First-principles data

bare, unpassivated (-111) surface of the monoclinic polymorph of ZrO<sub>2</sub>, surface Zr atom (bonded to 6 O, and to O of the adsorbate; 1.4 Å below the adsorbate-free surface's top heavy atom) beside intact adsorbed MoO2Cl2, coverage 0.75 per nm²; PBEsol ΔSCF on r2SCAN+rVV10 geometries (remark: its lab check passed, but had no case like this; its calibration, in a metal, may not carry over; at best metastable, as a reacted form is lower; less sure for a transition metal in a compound); Zr 3d5/2 binding energy (referenced to the vacuum level of the adsorbate-free surface, calibrated to one measured line): 186.35 eV